First-principles data

Crystal, Symmetry, Functional, Computed bandgap [eV], lab value
rhombohedral Co10Ge3O16, R-3m, r2SCAN+U, 2.40, -
orthorhombic Y3VO7, C222_1, DFT-r2SCAN, 1.84, -
rhombohedral ZnMn2SnO6, R3, r2SCAN+U, 0.73, -
LiAlP2S6, C2/c, r2SCAN+rVV10, 3.04, -
hexagonal RbNbTe2, P-6m2, r2SCAN+rVV10, 0.79, -
monoclinic MnS6F2, C2/m, r2SCAN+rVV10, 1.63, -
stillwellite-type BaBPO5, -, DFT-r2SCAN, 6.40, -
tetragonal ZrFe2Si2, I4/mmm, DFT-r2SCAN, 0.00, -
SrMg2Al2N4, Cm, DFT-r2SCAN, 3.09, -
YAlTe3, Ama2, r2SCAN+rVV10, 1.30, -
Bi6SeO12, R-3, DFT-r2SCAN, 2.29, -
monoclinic GdMoO4F, P2_1/c, DFT-r2SCAN, 4.22, -
CrB-type YSi, -, DFT-r2SCAN, 0.00, "band gap = 0 eV (metallic, no gap)"
orthorhombic NaTa3N5, Cmcm, DFT-r2SCAN, 0.00, -
rhombohedral MnTi(BO3)2, R-3, r2SCAN+U, 2.35, -
SrB4O6F2, P-1, DFT-r2SCAN, 6.56, -